DFT results

crystal  symmetry  system  theory  result
Ba2AuO2I  R-3m, no. 166  (11-20) surface, 10.8 Å film  HSE06  surface energy 0.38 J/m2
FePdSb4  P21/c, no. 14  -  r2SCAN  lattice constant a 6.320 Å; lattice constant b 6.423 Å; lattice constant c 6.474 Å; density 8.237 g/cm³; mean distance to the nearest neighbour 2.537 Å; β of the conventional cell 95.03 °